Within r²SCAN, tetragonal LaC₂ is found to have a calculated electronic band gap of 0.00 eV. Experimentally, it has a band gap of 0 eV (tI6 (CaC2 type), a metal, no gap).